DFT results

Hg5Se4Te (Immm), on the lattice of Sn5Se4Te by r2SCAN meta-GGA (remark: doubtful) -> density of states within about 0.2 eV of the Fermi energy 0.564 states/eV per atom
CaCoRh4P2 (Immm), on the lattice of SrCoRh4P2 by HSE06 hybrid DFT -> density of states within about 0.2 eV of the Fermi energy 0.396 states/eV per atom
Pd3Co2In2 (C2/m) by DFT (PBEsol) -> density of states within about 0.2 eV of the Fermi energy 0.875 states/eV per atom, spin polarization near the Fermi level -51.35 %, highest spin magnetic moment among all atomic sites 1.540 Bohr magnetons
Y4Au3Zn (P4/mmm), -3% biaxial strain in the (001) plane by r²SCAN+SOC -> density of states within about 0.2 eV of the Fermi energy 0.568 states/eV per atom, ⟨σ_∥⟩ (tension positive) -3.892 GPa